[r2SCAN meta-GGA] TiP2 (P4/nmm): ε″ (interband, 3 eV) = 20, ε″ (interband, 5 eV) = 14
[r2SCAN meta-GGA] Ti5Cr (Cmmm, orthorhombic): Ti 3d projected DOS at the Fermi level (states/eV per Ti atom) = 0.70, Cr 3d projected DOS at the Fermi level (states/eV per Cr atom) = 0.23